DFT results

Sc3CuGa2 (P-3m1), (11-21) facet
functional: r2SCAN
remark: perhaps lowered by a distortion
surface energy per unit area: 1.42 J/m²

CdZn4Te5 (I-4), (120) surface
functional: r²SCAN+rVV10
surface energy per unit area: 0.42 J/m²

Cs4O (I41/amd), (100) surface
functional: r²SCAN+rVV10
surface energy per unit area: 0.07 J/m²

CrB-type NbB (Cmcm), (010) facet
functional: r2SCAN
surface energy per unit area: 3.46 J/m²

TmMoO4Cl (C2/m), (31-1) facet
functional: r2SCAN
surface energy per unit area: 0.47 J/m²

MgPb2Bi2 (Cmc21), (010) facet
functional: r²SCAN+rVV10
surface energy per unit area: 0.36 J/m²

ordered Ga0.75Al0.25N (Pmn21), (120) facet
functional: r2SCAN
surface energy per unit area: 2.05 J/m²

TiPdGe (P-62m), (20-21) facet
functional: r2SCAN
remark: perhaps lowered by a distortion
surface energy per unit area: 1.62 J/m²

CuGaTeS (Cc), (11-1) facet
functional: r²SCAN+rVV10
surface energy per unit area: 0.57 J/m²

Y4Ge3 (I-43d), (411) facet
functional: r2SCAN
surface energy per unit area: 1.40 J/m²

LiBa3Os2O9 (P63/mmc), (10-10) facet
functional: r2SCAN
surface energy per unit area: 0.63 J/m²

Sr3AlSb3 (Cmce), (001) facet
functional: r²SCAN+rVV10
surface energy per unit area: 0.46 J/m²

Zn2Si2AsP3 (C2), (101) surface
functional: r2SCAN
surface energy per unit area: 0.95 J/m²

LuCu4Al8 (I4/mmm), (100) facet
functional: r2SCAN
surface energy per unit area: 1.09 J/m²

Na3HgF7 (P1), (10-1) facet
functional: r2SCAN
surface energy per unit area: 0.28 J/m²

InAs2Se6 (C2/c), (010) facet
functional: r²SCAN+rVV10
surface energy per unit area: 0.20 J/m²

RaAg2GeS4 (I-42m), (110) facet
functional: r²SCAN+rVV10
surface energy per unit area: 0.66 J/m²

Co2FeO4 (Imma), (121) facet
functional: r2SCAN
remark: may be polar
surface energy per unit area: 1.39 J/m²

Rb4HfO4 (P21/c), (031) surface
functional: r2SCAN
remark: perhaps lowered by a distortion
surface energy per unit area: 0.37 J/m²

CuIn3Se5 (C2221), (150) facet
functional: r2SCAN
surface energy per unit area: 0.43 J/m²

Sc3Mg2Zr (P4/mmm), (110) facet
functional: r2SCAN
surface energy per unit area: 1.24 J/m²

Cs3LuI6 (C2), (001) facet
functional: r²SCAN+rVV10
surface energy per unit area: 0.11 J/m²

Ba4Sn2Bi5 (P2/m), (20-1) facet
functional: r²SCAN+rVV10
surface energy per unit area: 0.54 J/m²

SmPdZn (P-62m), (11-21) facet
functional: r2SCAN
surface energy per unit area: 1.12 J/m²

LiNb2O5 (P1), (01-2) surface
functional: r2SCAN
remark: may be polar
surface energy per unit area: 0.91 J/m²

Ca2Pd2Bi (Fdd2), (331) surface
functional: r2SCAN
surface energy per unit area: 0.73 J/m²

Co7Al3 (P4/mmm), (111) facet
functional: r2SCAN
surface energy per unit area: 2.44 J/m²

SrCu5Al7 (Imm2), (001) facet
functional: r2SCAN
surface energy per unit area: 1.27 J/m²

Sm2RhCu (P21/m), (10-1) facet
functional: r2SCAN
surface energy per unit area: 1.06 J/m²

Ca2PbGe2 (P4/mbm), (301) facet
functional: r2SCAN
surface energy per unit area: 0.68 J/m²

chalcopyrite BeSnAs2 (I-42d), (110) surface
functional: r²SCAN+rVV10
surface energy per unit area: 0.97 J/m²

LiZr2Sb3 (P-4m2), (110) surface
functional: r²SCAN+rVV10
surface energy per unit area: 0.89 J/m²